Calculated properties

DFT (PBEsol) run on SbBiO4 [Cmcm] finished: Debye temperature from elastic constants = 355.8 K
PET-OMat-S (machine-learned potential) run on delta′-NbN [P63/mmc] finished: Debye temperature from elastic constants = 699.8 K; vs experimental value: NbN (phase not stated): Debye temperature = 309 K
GFN1-xTB (tight binding) run on GeSi7 [P-4m2] finished: Debye temperature from elastic constants = 497.3 K
DFT (PBE) run on PtZn [P4/mmm], in the NiZn lattice finished: Debye temperature from elastic constants = 396.7 K
DFT (PBE) run on diindium pentatelluride [I4/m] finished: Debye temperature from elastic constants = 135.7 K
r2SCAN meta-GGA run on Ge7C [Pmn21] finished: Debye temperature from elastic constants = 398.2 K
PET-OMAD-S (machine-learned potential) run on Ge11C3 [Cm] finished: Debye temperature from elastic constants = 405.0 K
r2SCAN meta-GGA run on W2SiC [P4/mmm] finished: Debye temperature from elastic constants = 371.3 K
MACE-MPA-0 (machine-learned potential) run on LiAgCO3 [P1], P1 order with 67% unlike pairs (remark: doubtful: it relaxed to a cell whose proportions differ from the given one's by over 8%) finished: Debye temperature from elastic constants = 252.6 K
DFT (PBEsol) run on InGaP2 [P3m1] finished: Debye temperature from elastic constants = 346.0 K
DFT (PBEsol) run on CdZn3S3Se [R3m] finished: Debye temperature from elastic constants = 288.0 K
DFT (PBEsol) run on rock-salt indium nitride finished: Debye temperature from elastic constants = 501.0 K; vs experimental value: InN (P63mc): Debye temperature = 660 K (298 K)
SevenNet-0 (machine-learned potential) run on hcp Sn [P63/mmc] finished: Debye temperature from elastic constants = 73.74 K; vs experimental value: Sn (tetragonal, I41/amd): Debye temperature = 195 K (approximate)
DFT-LDA run on PdAu3 [P-6m2] finished: Debye temperature from elastic constants = 191.7 K
DFT (PBEsol) run on InYAl2N4 [P-42m] finished: Debye temperature from elastic constants = 473.4 K
vdW-DF-cx run on ordered Sn0.25Si0.75 [P-4m2] finished: Debye temperature from elastic constants = 406.0 K
rigid-ion Morse (force field) run on scandium aluminate [Pm-3m] finished: Debye temperature from elastic constants = 805.4 K
SevenNet-0+D3(BJ) (machine-learned potential) run on ordered InP0.2As0.8 [R3m] finished: Debye temperature from elastic constants = 214.9 K
MACE-MPA-0 (machine-learned potential) run on B6N5P [Cm] finished: Debye temperature from elastic constants = 1296 K
PET-MAD-S 1.6 (machine-learned potential) run on In4GaAlSb6 [Cm] finished: Debye temperature from elastic constants = 214.3 K
DFT-LDA run on InGaAl2O6 [R3] finished: Debye temperature from elastic constants = 668.7 K
MACE-MPA-0 (machine-learned potential) run on FeZnSSe [Cm] (remark: doubtful) finished: Debye temperature from elastic constants = 243.1 K
DFT (PBE) run on GaVC2 [R3m] finished: Debye temperature from elastic constants = 523.7 K
vdW-DF-cx run on OsSnSe [Pmn21] finished: Debye temperature from elastic constants = 339.2 K
DFT (PBEsol) run on ordered Si0.25Ge0.75 [P-4m2] finished: Debye temperature from elastic constants = 397.1 K
r2SCAN meta-GGA run on ordered Hf0.5Ti0.5N [P4/mmm], in the HfZrN2 lattice finished: Debye temperature from elastic constants = 565.4 K
DFT (PBEsol) run on rock-salt chromium nitride (remark: not the ground state) finished: Debye temperature from elastic constants = 634.0 K
DFT (PBE) run on Mg2ZrTiS6 [R3] finished: Debye temperature from elastic constants = 388.9 K
DFT (PBEsol) run on ordered Al0.5Ga1.5O3 [Cm] finished: Debye temperature from elastic constants = 584.6 K
DFT (PBE) run on TiTaMo2 [Fm-3m] finished: Debye temperature from elastic constants = 273.2 K
DFT (PBEsol) run on CuZnO2 [P3m1] finished: Debye temperature from elastic constants = 342.9 K
DFT (PBEsol) run on CsInS2 [I4/mcm] finished: Debye temperature from elastic constants = 183.3 K